Simulation summary

crystal; symmetry; theory; result
intermetallic BaMg2Au2Sn2; R-3m; DFT (r2SCAN); "gold electric field gradient (Vzz) 18.0 ×10²¹ V/m²; gold electric field gradient (EFG) asymmetry parameter 0.00; absolute value of eQV_zz/h at the gold nucleus 238 MHz; max. NQR freq. (Au) 119 MHz"
Pt4Cu2In2B; I4/mmm; DFT (r2SCAN); "platinum electric field gradient (Vzz) -9.72 ×10²¹ V/m²; platinum electric field gradient (EFG) asymmetry parameter 0.65"
CaHfIr2; P4/mmm; DFT (r2SCAN); "iridium electric field gradient (Vzz) 10.6 ×10²¹ V/m²; iridium electric field gradient (EFG) asymmetry parameter 0.00; absolute value of eQV_zz/h at the iridium nucleus 209 MHz; max. NQR freq. (Ir) 105 MHz"
intermetallic Zr2RhAu; Amm2; DFT (r2SCAN); "gold electric field gradient (Vzz) 32.0 ×10²¹ V/m²; gold electric field gradient (EFG) asymmetry parameter 0.05; absolute value of eQV_zz/h at the gold nucleus 424 MHz; max. NQR freq. (Au) 212 MHz"
rubidium magnesium protactinium sulfide Rb2MgPaS4; P2/m; r²SCAN+rVV10; "magnesium electric field gradient (Vzz) -0.35 ×10²¹ V/m²; magnesium electric field gradient (EFG) asymmetry parameter 0.65; absolute value of eQV_zz/h at the magnesium nucleus 1.68 MHz; max. NQR freq. (Mg) 0.471 MHz"
BaAuBi3; Pmn21; r²SCAN+rVV10; "gold electric field gradient (Vzz) 7.94 ×10²¹ V/m²; gold electric field gradient (EFG) asymmetry parameter 0.83"
Sb2SiTe4; R-3m; r²SCAN+rVV10; "antimony electric field gradient (Vzz) 1.01 ×10²¹ V/m²; antimony electric field gradient (EFG) asymmetry parameter 0.00; absolute value of eQV_zz/h at the antimony nucleus 13.2 MHz; max. NQR freq. (Sb) 3.97 MHz"
strontium platinum silicide Sr2Pt2Si; C2/c; DFT (r2SCAN); "platinum electric field gradient (Vzz) 38.8 ×10²¹ V/m²; platinum electric field gradient (EFG) asymmetry parameter 0.41"
silver gold fluoride AgAuF7; Pnma; DFT (r2SCAN); "gold electric field gradient (Vzz) -5.58 ×10²¹ V/m²; gold electric field gradient (EFG) asymmetry parameter 0.40; absolute value of eQV_zz/h at the gold nucleus 73.8 MHz; max. NQR freq. (Au) 37.9 MHz"
uranium iridium silicide UIrSi; Pnma; DFT (r2SCAN); "iridium electric field gradient (Vzz) 22.4 ×10²¹ V/m²; iridium electric field gradient (EFG) asymmetry parameter 0.32; absolute value of eQV_zz/h at the iridium nucleus 441 MHz; max. NQR freq. (Ir) 224 MHz"
CaIrZn2; Cmcm; DFT (r2SCAN); "iridium electric field gradient (Vzz) 3.07 ×10²¹ V/m²; iridium electric field gradient (EFG) asymmetry parameter 0.80"
Ca5Au2Sb5; C2/m; r²SCAN+rVV10; "gold electric field gradient (Vzz) 34.3 ×10²¹ V/m²; gold electric field gradient (EFG) asymmetry parameter 0.05; absolute value of eQV_zz/h at the gold nucleus 453 MHz; max. NQR freq. (Au) 227 MHz"